| formula | case | method | remark | result |
|---|---|---|---|---|
| silanol-terminated SiO2(101) in the α-cristobalite structure, α_OH = 4.9 OH/nm² (single silanols only) | reaction O-InMe2* + H2O + H2O → O-InMe(OH)* + CH4 + H2O (co-reactant's ligand exchange; following O-H* + InMe3 → O-InMe2* + CH4; the grafted In is bonded to one O and one OH of the surface), surface cell area 1.63 nm² | ωB97M-V//r²SCAN+rVV10 with a CCSD(T) cluster correction | not checked against measurements | pre-reaction co-adsorption energy of both molecules, negative for binding -1.22 eV; overall reaction energy, from separated reactants to separated products -0.71 eV; reaction energy to the adsorbed product state, referenced to the separated reactants, before desorption -1.86 eV; total desorption energy of the two gaseous products 1.15 eV |
| Si(111) capped by a monolayer of H, one on each topmost Si | etch step (*Si)3SiH + HF(g) + NH3(g) → (*Si)3SiF + H2(g) + NH3(g) (HF replacing H, with NH3 as the proton's relay), surface unit cell of 1.15 nm² | rev-vdW-DF2//r²SCAN+rVV10 | not checked against measurements | E_coads of both molecules before reaction (negative if bound) -0.82 eV; net reaction energy including product desorption, relative to the separated reactants -0.98 eV; reaction energy to the adsorbed products, referenced to the separated reactants, excluding desorption -1.20 eV; total desorption energy of both gaseous products 0.21 eV |
| NH2/NH-terminated β-Si3N4(0001) (6.0 NH2/nm², 6.0 NH/nm²) | etch step (*N)2(*NH)SiF + HF(g) + H2O(g) → (*N)2SiF2···*NH2 + H2O(g) (HF adding across the Si-N back bond (to *NH), with H2O as the proton's relay; biaxially strained by +4%), 1.62 nm² supercell | rev-vdW-DF2//r²SCAN+rVV10 | not checked against measurements | E_coads (both molecules before reaction, negative when bound) -1.15 eV; energy of the separated products relative to the separated reactants 0.02 eV; E(adsorbed products) − E(separated reactants) -0.55 eV; desorption energy of the gas-phase product 0.57 eV |
| Si0.5Ge0.5(100) (2×1) reconstruction with one H on each atom of the dimers | etch step (*Ge)2(*SiH)Ge(OH) + H2O(g) + H2O(g) → (*Ge)2Ge(OH)2 + *SiH2 + H2O(g) (H2O breaking the Ge-Si dimer bond, with a second H2O as the proton's relay), surface unit cell of 1.22 nm² | HSE06-D3(BJ)//r²SCAN+rVV10 | not checked against measurements; one random arrangement of the alloy | E_coads of both molecules before reaction (negative if bound) -0.84 eV; net reaction energy including product desorption, relative to the separated reactants -0.27 eV; reaction energy to the adsorbed products, referenced to the separated reactants, excluding desorption -0.50 eV; desorption energy (E_des) of the gas-phase product 0.23 eV |